RhCaGe2 (C2/m) / HSE06 / average DOS within approximately ±0.4 eV of the Fermi level: 0.393 states/eV per atom
Co3FeB4 (Pm), Cu at the Co position (site 1 of 3), 1 in 12 / PBEsol / average DOS within approximately ±0.4 eV of the Fermi level: 0.567 states/eV per atom / degree of spin polarisation around EF: -15.57 % / net spin magnetic moment per cell: 1.672 Bohr magnetons / maximum local spin moment: 0.607 Bohr magnetons
Bi3SnSc8 (I4mm) / PBEsol / average DOS within approximately ±0.4 eV of the Fermi level: 0.869 states/eV per atom / energy relative to the composition-weighted average of Sc2Sn and Sc2Bi in their P4/nmm forms: -7.356 meV per atom
fluorite-type CoSi2, Ga at the Co position, 1 in 8 / LDA / average DOS within approximately ±0.4 eV of the Fermi level: 0.245 states/eV per atom
TaZr5Ge4 (P4/m), Sb at the Ge position, 1 in 12 / optB88-vdW / average DOS within approximately ±0.4 eV of the Fermi level: 0.626 states/eV per atom
Ti2Si2MoC5 (R3m) / r2SCAN / average DOS within approximately ±0.4 eV of the Fermi level: 0.323 states/eV per atom
Mo3NbS2Se6 (Cm), neutral S-on-Se antisite defect (site 2 of 6), 24-atom cell / LDA / average DOS within approximately ±0.4 eV of the Fermi level: 0.319 states/eV per atom
Rh2NiZn3 (P-3m1) / optPBE-vdW / average DOS within approximately ±0.4 eV of the Fermi level: 0.542 states/eV per atom
SnGe4C (Cm) / rev-vdW-DF2 / average DOS within approximately ±0.4 eV of the Fermi level: 0.125 states/eV per atom
Sc4ZnN3 (P63/mmc) / OFR2 / average DOS within approximately ±0.4 eV of the Fermi level: 0.382 states/eV per atom
In2Ni3 (P6_3/mmc) / r2SCAN / average DOS within approximately ±0.4 eV of the Fermi level: 0.556 states/eV per atom
AgPt2Se4 (I4_1/amd), Pd at the Pt position, 1 in 8 / r2SCAN+SOC / average DOS within approximately ±0.4 eV of the Fermi level: 0.463 states/eV per atom
Al5W (P6_322), Ru at the W position, 1 in 6 / OFR2 / average DOS within approximately ±0.4 eV of the Fermi level: 0.227 states/eV per atom
WTi (R3), neutral H at an interstitial site, 32-atom cell / r2SCAN+D3(BJ)-ATM (remark: doubtful: the average over energy may be far from the value at the Fermi level itself, and can even change the other way) / average DOS within approximately ±0.4 eV of the Fermi level: 0.892 states/eV per atom
AlPd4La (Cmmm), neutral La interstitial, 36-atom cell / r2SCAN / average DOS within approximately ±0.4 eV of the Fermi level: 0.428 states/eV per atom
UPS (P4/nmm) / r2SCAN / average DOS within approximately ±0.4 eV of the Fermi level: 0.832 states/eV per atom / degree of spin polarisation around EF: 79.25 % / maximum local spin moment: 2.419 Bohr magnetons [measured: ordered moment 1.6 μB (ZrSiS type, for U)]
fcc Ir (Fm-3m), Re substituting for Ir, 1.85% Re / PBEsol / average DOS within approximately ±0.4 eV of the Fermi level: 0.860 states/eV per atom
Ir3Co4 (P-1) / HSE06 / average DOS within approximately ±0.4 eV of the Fermi level: 0.532 states/eV per atom
ScGe2 (C2/c) / HISS / average DOS within approximately ±0.4 eV of the Fermi level: 0.299 states/eV per atom
Sn3Sb2Se6 (P-31m), Cu at the Sn position (site 2 of 2), 1 in 9 / vdW-DF-cx (remark: doubtful) / average DOS within approximately ±0.4 eV of the Fermi level: 0.215 states/eV per atom
AlLa2Si (Amm2), neutral La vacancy (next to 3 Al and 4 Si), 48-atom cell / r2SCAN+SOC / average DOS within approximately ±0.4 eV of the Fermi level: 0.760 states/eV per atom
ScPdSn (P-62c) / rMS-RPBEl (remark: doubtful) / average DOS within approximately ±0.4 eV of the Fermi level: 0.398 states/eV per atom
AuV (P4/nmm), neutral Au-on-vanadium antisite defect, 32-atom cell / HSE06 / average DOS within approximately ±0.4 eV of the Fermi level: 0.595 states/eV per atom
Sc5TeSe5 (P-1) / r2SCAN-L / average DOS within approximately ±0.4 eV of the Fermi level: 0.514 states/eV per atom
Al7Ag5 (Pm), Cd at the Ag position (site 1 of 4), 1 in 10 / GAM / average DOS within approximately ±0.4 eV of the Fermi level: 0.371 states/eV per atom
ZnLa3O6 (Cmc2_1) / PBEsol / average DOS within approximately ±0.4 eV of the Fermi level: 0.906 states/eV per atom
ZnRh6Ir (P4/mmm), neutral Ir-on-Zn antisite defect, 32-atom cell / HSE06 / average DOS within approximately ±0.4 eV of the Fermi level: 0.670 states/eV per atom
Ba2AgZn3Sn4 (P-4m2), neutral Ba interstitial, 30-atom cell / r2SCAN+SOC / average DOS within approximately ±0.4 eV of the Fermi level: 0.304 states/eV per atom
Ga5RhLa (P4/mmm), In at the Ga position (12-fold site), 1 in 20 / optB88-vdW / average DOS within approximately ±0.4 eV of the Fermi level: 0.340 states/eV per atom
Ag3GeS4 (Pmn2_1), neutral Ge vacancy, 32-atom cell / PBEsol / average DOS within approximately ±0.4 eV of the Fermi level: 0.425 states/eV per atom
Rh3IrY2Ge4 (C222) / optB88-vdW / average DOS within approximately ±0.4 eV of the Fermi level: 0.468 states/eV per atom
AlCu3Sc2 (P6_3/mmc) / PBEsol / average DOS within approximately ±0.4 eV of the Fermi level: 0.760 states/eV per atom